Calculated properties

In2GaAsSb2 [Imm2] by r2SCAN meta-GGA -> lattice constant a 4.421 Å, lattice constant b 13.33 Å, lattice constant c 6.257 Å
intermetallic PtNi5 [Cmmm] by DFT (PBE) -> lattice constant a 3.617 Å, lattice constant b 10.79 Å, lattice constant c 3.618 Å, density 11.49 g/cm³, mean distance to the nearest neighbour 2.510 Å, shortest distance between two atoms 2.485 Å
SrZrO3 [Imma] by DFT (PBE) -> lattice constant a 5.869 Å, lattice constant b 8.240 Å, lattice constant c 5.876 Å, density 5.302 g/cm³, mean distance to the nearest neighbour 2.193 Å, mean distance from Zr to its 6 nearest neighbours 2.111 Å [experiment: SrZrO3 (Pnma): density = 5.48 g/cm³]
CuAl2O4 (copper aluminate) [Fd-3m] by DFT (PBEsol) -> lattice constant a 8.084 Å [experiment: a = 8.086 Å (partly inverse spinel, inversion parameter 0.20)]
ordered MgBr1.5I0.5 [P3m1], Na-on-Mg substitution (next to 6 Br), sublattice concentration 1/8 by PBE+D3(BJ) -> lattice constant a 3.905 Å, lattice constant c 12.75 Å, mean distance from the doped site to its 6 nearest neighbours 2.838 Å, change in volume per atom -0.381 %
Ag3Cu3In2 [Pmm2], Mg substituting for In (next to 4 Ag, 2 Cu and 6 In), 12.5% Mg by DFT (PBEsol) -> lattice constant a 2.891 Å, lattice constant b 8.741 Å, lattice constant c 5.134 Å, mean distance from the doped site to its 12 nearest neighbours 2.887 Å, change in volume per atom -1.923 %
intermetallic CoCuAl2 [P4/mmm], Zn-on-Al substitution, sublattice concentration 1/16 by DFT (PBEsol) (remark: doubtful: the cells may be in different spin or electronic states, so their differences needn't come from the stated change) -> lattice constant a 2.850 Å, lattice constant c 5.934 Å, mean distance from the doped site to its 14 nearest neighbours 2.671 Å, change in volume per atom 0.097 %
open-framework silicon (Si24), B substitutional (site 3 of 3), sublattice concentration 1/36 by DFT (PBEsol) -> lattice constant a 3.741 Å, lattice constant b 10.64 Å, lattice constant c 12.65 Å, mean distance from the doped site to its 4 nearest neighbours 2.050 Å, change in volume per atom -2.686 %
SnPbSTe [R3m], Ga-on-Pb substitution, sublattice concentration 1/7 by DFT (PBE) -> lattice constant a 4.366 Å, lattice constant c 21.50 Å, mean distance from the doped site to its 3 nearest neighbours 2.919 Å, change in volume per atom -3.577 %
Li2MgMn3O8 (lithium magnesium manganese oxide) [R-3m], vanadium-on-Mn substitution, sublattice concentration 1/6 by DFT (PBE) -> lattice constant a 5.779 Å, lattice constant c 14.69 Å, mean distance from the doped site to its 6 nearest neighbours 1.934 Å, change in volume per atom 0.485 %
cubic BAs [F-43m] by DFT (PBE) -> lattice constant a 4.817 Å, density 5.096 g/cm³, mean distance to the nearest neighbour 2.086 Å, mean distance from B to its 4 nearest neighbours 2.086 Å [experiment: a = 4.783 Å (zincblende, single crystal), density = 5.22 g/cm³]
ScAlSe3 (scandium aluminum selenide) [P3m1] by r2SCAN+D3(BJ) -> lattice constant a 3.854 Å, lattice constant c 9.492 Å